Calculated properties

Q: What does LAK on r2SCAN geometries give for an O atom (bonded to 3 In and 1 Zn; 3.19 Å from the defect) at an O vacancy holding one H (charge +1; as H on metal; the missing O was bonded to 1 In, 1 Ga and 1 Zn; nearest metals Zn at 1.9 Å, In at 2.1 Å, Ga at 2.7 Å, Zn at 3.4 Å and Zn at 3.4 Å) in underdense amorphous InGaZnO₄ of density 5.53 g/cm³ (remark: such values missed their lab check; a learned potential made the glass; includes a lasting rearrangement of the glass)?
A: The quadrupole coupling C_Q of ¹⁷O is 1.39 MHz.